Simulation summary

Calculations on an In atom (with a share of the trapped electrons; neighbours O at 2.17, 2.25, 2.30, 2.32 and 2.45 Å; nearest metal Zn at 2.79 Å; 3.53 Å from the defect) at interstitial H (charge -1; as a hydroxyl; nearest metals Zn at 2.4 Å, In at 2.6 Å, In at 2.6 Å, In at 2.7 Å and In at 2.9 Å) in a-InZnO (In:Zn = 5:1) with r2SCAN ΔSCF (remark: not checked against measurements; a learned potential made the glass; metals trap two of the electrons, and in HSE06 such forms are almost never as stable as charge +1; includes a lasting rearrangement of the glass; without the cell's charged background, about 0.2 eV higher per unit of positive charge) yield an In 3d core-level shift (CLS) from the mean In binding energy in the pristine film of -0.18 eV.